Within r²SCAN+rVV10, a single Al adatom on free-standing monolayer h-BN with one B monovacancy under 6% biaxial tensile strain (where it lands) (remark: this method missed its lab check) is found to have an out-of-plane distance from the centre plane of the sheet of 0.00 angstrom.
Within r²SCAN+rVV10, one Ti atom on unsupported monolayer h-BN with a di-vacancy defect (where it lands) (remark: this method missed its lab check) is found to have an out-of-plane distance from the centre plane of the sheet of 0.98 angstrom.
single K atom on suspended h-BN monolayer with a tetravacancy centred on one N whose 6 edge atoms are substituted by O (where it lands) was studied in r²SCAN+rVV10 (remark: this method missed its lab check), where its out-of-plane distance from the centre plane of the sheet equals 1.07 angstrom.
Within r²SCAN+rVV10, a lone Fe atom on free-standing graphene with a N–O alternately co-doped double vacancy (4 rim atoms substituted) (where it lands) (remark: this method missed its lab check) is found to have an out-of-plane distance from the centre plane of the sheet of 0.00 angstrom.
an isolated Ti atom on unsupported graphene with a tetravacancy centred on one C site, its three neighbours also missing (where it lands) was studied in r²SCAN+rVV10 (remark: this method missed its lab check), where its out-of-plane distance from the centre plane of the sheet equals 0.01 angstrom.
an isolated Mg atom on unsupported graphene with a tetravacancy centred on one C site, its three neighbours also missing (at the transition state for passing through) was studied in r²SCAN+rVV10, where its out-of-plane distance from the centre plane of the sheet equals 0.00 angstrom, its atoms-in-molecules (AIM) charge on Mg equals 1.77 e, its Hirshfeld-partitioned spin magnetization on Mg equals 0.00 Bohr magnetons, its spin moment of the whole cell (N↑ − N↓) equals 0 Bohr magnetons, its closest Mg–C distance equals 2.31 angstrom and its sheet distortion energy (E_dist) equals 0.21 eV.
Within r²SCAN+rVV10, one Pt atom on free-standing graphene with a divacancy (at the transition state for passing through) is found to have an out-of-plane distance from the centre plane of the sheet of 0.00 angstrom, an atoms-in-molecules (AIM) charge on Pt of 0.58 e, a Hirshfeld-partitioned spin magnetization on Pt of 0.00 Bohr magnetons, a spin moment of the whole cell (N↑ − N↓) of 0 Bohr magnetons, a closest Pt–C distance of 1.95 angstrom and a sheet distortion energy (E_dist) of 3.52 eV.
Within r²SCAN+rVV10, isolated Pt atom on a suspended pristine 1T-ZrS2 monolayer (where it lands) (remark: this method missed its lab check) is found to have an out-of-plane distance from the centre plane of the sheet of 1.92 angstrom.
one Na atom on a perfect, vacancy-free 1H-MoTe2 ML sheet (freestanding) (where it lands) was studied in r²SCAN+rVV10 (remark: this method missed its lab check), where its out-of-plane distance from the centre plane of the sheet equals 4.03 angstrom.
Within r²SCAN+rVV10, isolated Bi atom on a suspended pristine 1T-SnS2 monolayer (where it lands) (remark: this method missed its lab check) is found to have an out-of-plane distance from the centre plane of the sheet of 2.61 angstrom.
Within r²SCAN+rVV10, one bismuth atom on an unsupported 1T-TiS2 monolayer with two sulfur vacancies, one on each side, at the closest possible distance (at the transition state for passing through) is found to have an out-of-plane distance from the centre plane of the sheet of 0.65 angstrom, an atoms-in-molecules (AIM) charge on Bi of -0.11 e, a Hirshfeld-partitioned spin magnetization on Bi of 0.01 Bohr magnetons, a spin moment of the whole cell (N↑ − N↓) of 1.02 Bohr magnetons, a closest Bi–S distance of 2.63 angstrom and a closest Bi–Ti distance of 2.67 angstrom.
one Al atom on free-standing monolayer 1H-MoTe2 with two Te vacancies, one in each face and as close as they can be (where it lands) was studied in r²SCAN+rVV10 (remark: this method missed its lab check), where its out-of-plane distance from the centre plane of the sheet equals 2.01 angstrom.
Within rev-vdW-DF2, one Pt atom on suspended single-layer 1H-TaS2 containing one Ta vacancy (at the transition state for passing through) is found to have an out-of-plane distance from the centre plane of the sheet of 0.00 angstrom, an atoms-in-molecules (AIM) charge on Pt of 0.06 e, a Hirshfeld-partitioned spin magnetization on Pt of 0.00 Bohr magnetons, a spin moment of the whole cell (N↑ − N↓) of 0 Bohr magnetons, a closest Pt–S distance of 2.39 angstrom and a closest Pt–Ta distance of 2.89 angstrom.
Within r²SCAN+rVV10, one Xe atom on free-standing monolayer h-BN with a six-atom hole (one ring) whose 6 rim atoms each carry one H (at the transition state for passing through) is found to have an out-of-plane distance from the sheet's midplane of 0.20 angstrom, an in-plane distance from the defect centre of 0.00 angstrom, a partial charge on Xe (Bader) of 0.07 e, a minimum Xe(guest)–H(sheet) distance of 2.38 angstrom, a minimum Xe(guest)–B(sheet) distance of 3.14 angstrom and an in-plane dilation Δr of the opening, as the mean displacement of the closest atoms away from the guest of 0.22 angstrom.
single silver atom on free-standing graphene with a C monovacancy under a 2% biaxial tensile strain (at the transition state for passing through) was studied in r²SCAN+rVV10, where its out-of-plane distance from the centre plane of the sheet equals 0.00 angstrom, its atoms-in-molecules (AIM) charge on Ag equals 0.57 e, its Hirshfeld-partitioned spin magnetization on Ag equals 0.09 Bohr magnetons, its spin moment of the whole cell (N↑ − N↓) equals 1 Bohr magnetons, its closest Ag–C distance equals 1.86 angstrom and its sheet distortion energy (E_dist) equals 2.31 eV.
isolated Al atom on free-standing monolayer 1H-MoS2 stretched biaxially by 6%, with two closest-spaced S vacancies on opposite faces (where it lands) was studied in r²SCAN+rVV10 (remark: this method missed its lab check), where its out-of-plane distance from the centre plane of the sheet equals 1.18 angstrom.
Within r²SCAN+rVV10, isolated Ru atom on free-standing monolayer 1H-MoS2 stretched biaxially by 2%, with two closest-spaced S vacancies on opposite faces (at the transition state for passing through) is found to have an out-of-plane distance from the centre plane of the sheet of 0.00 angstrom, an atoms-in-molecules (AIM) charge on Ru of -0.36 e, a closest Ru–Mo distance of 2.25 angstrom and a sheet distortion energy (E_dist) of 2.72 eV.
Within r²SCAN+rVV10, one Pt atom on suspended single-layer 1H-MoTe2 containing one Mo vacancy (where it lands) (remark: this method missed its lab check) is found to have an out-of-plane distance from the centre plane of the sheet of 0.00 angstrom.
a lone palladium (Pd) atom on free-standing pristine graphene, lattice stretched 4% in both in-plane directions (at the transition state for passing through) was studied in r²SCAN+rVV10, where its out-of-plane distance from the centre plane of the sheet equals 0.51 angstrom, its atoms-in-molecules (AIM) charge on Pd equals 0.48 e, its Hirshfeld-partitioned spin magnetization on Pd equals 0.04 Bohr magnetons, its spin moment of the whole cell (N↑ − N↓) equals 0 Bohr magnetons, its closest Pd–C distance equals 1.93 angstrom and its sheet distortion energy (E_dist) equals 12.21 eV.
one Bi atom on free-standing graphene with a six-atom hole (one ring) whose 6 rim atoms each carry one F (at the transition state for passing through) was studied in r²SCAN+rVV10 (remark: the highest hop lies on one face, not in the crossing), where its out-of-plane distance from the centre plane of the sheet equals 3.27 angstrom, its atoms-in-molecules (AIM) charge on Bi equals 0.48 e, its Hirshfeld-partitioned spin magnetization on Bi equals 2.30 Bohr magnetons, its spin moment of the whole cell (N↑ − N↓) equals 3 Bohr magnetons, its closest Bi–F distance equals 2.27 angstrom and its sheet distortion energy (E_dist) equals 1.66 eV.
one Mn atom on free-standing monolayer 1T-SnS2 with two S vacancies, one in each face and as close as they can be (at its deepest site) was studied in r²SCAN+rVV10 (remark: a lower state that displaces an atom of the sheet isn't counted), where its out-of-plane distance from the centre plane of the sheet equals 0.42 angstrom, its atoms-in-molecules (AIM) charge on Mn equals 1.16 e, its Hirshfeld-partitioned spin magnetization on Mn equals 4.37 Bohr magnetons, its spin moment of the whole cell (N↑ − N↓) equals 5 Bohr magnetons and its closest Mn–S distance equals 2.36 angstrom.
one Cd atom on free-standing monolayer 1H-WSe2 with two Se vacancies, one in each face and as close as they can be (where it lands) was studied in r²SCAN+rVV10 (remark: this method missed its lab check), where its out-of-plane distance from the centre plane of the sheet equals 3.78 angstrom.
Within r²SCAN+rVV10, one Cd atom on free-standing monolayer h-BN with a divacancy (where it lands) (remark: this method missed its lab check) is found to have an out-of-plane distance from the centre plane of the sheet of 0.46 angstrom.
Within r²SCAN+rVV10, one Hf atom on substrate-free graphene with a hexagonal six-atom vacancy whose 6 undercoordinated edge atoms are exchanged for N (where it lands) (remark: this method missed its lab check) is found to have an out-of-plane distance from the centre plane of the sheet of 0.00 angstrom.